{"compound": "BaPd2P2", "space_group": "P4/mmm", "system": "(001) surface, ending in half a plane of Ba over P", "method": "DFT-r2SCAN", "mean tensile surface stress (τ_11 + τ_22)/2 [N/m]": 0.1}
{"compound": "PtGeSe", "space_group": "Pca2₁, orthorhombic", "system": "Cl-for-Se substitution", "method": "DD-RSH-CAM", "remark": "further charges may be stable", "transition level ε(+/0) measured from the VBM [eV]": 0.65, "donor ionization energy (+/0) [eV]": 0.00}
{"compound": "scheelite-type SrZnF₄(001) surface", "system": "terminated by 2 F, with SrZn beneath, from the bulk band edges", "method": "DFT-r2SCAN", "electron affinity [eV]": 2.74}
{"compound": "(O₂)PdF₅(011) surface", "space_group": "P1, triclinic", "system": "F-terminated, with F and O₂PdF beneath", "method": "r2SCAN+rVV10", "remark": "The work function lies outside the usual range, so it may be wrong", "mean specific surface energy [J m-2]": 0.17, "mean direction-averaged surface stress (tensile positive) [N/m]": -0.1}